First-principles data

CaAl2Se2S2 [Fddd]
functional: r2SCAN
shear modulus: 23 GPa
Young's modulus: 58 GPa

SrMg2Sb2 [P-3m1], (0001) surface
functional: r2SCAN
surface energy: 0.56 J/m2

Sc2O [P-3m1]
functional: r2SCAN
bulk modulus: 112 GPa

Ta₂CrB₂ [#127]
functional: r2SCAN
elongation of the equilibrium shape: 1
flatness of the equilibrium shape: 1
share of the equilibrium shape on its main form of face: 42 %
mean surface energy of the equilibrium shape: 3.74 J/m²
formation energy of a 5 nm particle: -0.399 eV per atom
sphericity of the equilibrium shape: 0.96

CaSmGa [Pnma]
functional: r2SCAN
energy of formation: -0.51 eV/atom

CdAl₂GeN₄ [#31]
functional: r2SCAN
calculated least direct gap: 2.68 eV

LaCuTeS [#14]
functional: r2SCAN+rVV10
shear modulus: 37 GPa
Young's modulus: 94 GPa

Ca3LaP3 [P213]
functional: r2SCAN
shear modulus: 33 GPa
Young's modulus: 82 GPa

Ta2V3C4 [C2/m], interstitial N
functional: r2SCAN
binding energy of one added N atom: 1.81 eV
volume that one added N atom takes up: 3.7 Å³
change of the cell's net moment with one N atom added: 0.00 μB

C54-titanium disilicide
functional: r2SCAN
density: 4.12 g/cm³
energy above competing phases: 24 meV/atom
cohesive energy: 5.19 eV/atom
states at Fermi level: 0.35 per eV per atom
expt.: density = 4.043 g/cm³

Sr₂SiS₄ [#11]
functional: a fit to the RPA's screening (on r2SCAN's bands)
inverse range of the screening: 1.27 Å⁻¹

TaRu₂Pt(110) slab [#123]
functional: r2SCAN
work function: 4.39 eV

Li3Sc5Te8 [R-3m], (12-32) surface
functional: r2SCAN+rVV10
surface energy: 0.67 J/m2

CaHg₃Sn [#221]
functional: r2SCAN
volume: 25.6 Å³/atom

Tm2Ti2O7 [Fd-3m]
functional: the study of doping limits (r2SCAN, against HSE06's band edges)
n-type doping limit below the conduction-band bottom: 0.80 eV
p-type doping limit above the valence-band top: 1.56 eV

brownmillerite dicalcium aluminate
functional: GW (G0W0 from r2SCAN)
calculated band gap: 6.40 eV